Crystal; Symmetry; System; Theory; Result
rhombohedral In4AlN4Sb; R3m, #160; -; PBEsol; DOS within ~0.2 eV of EF 0.140 states/eV per atom
tetragonal BaYMn4P4 (barium yttrium manganese phosphide); P4/mmm, #123; at 6 gigapascals; rMS-RPBEl; "DOS within ~0.2 eV of EF 0.315 states/eV per atom; spin polarisation in the vicinity of the Fermi level -6.13 %; largest atomic spin magnetic moment 1.830 μB"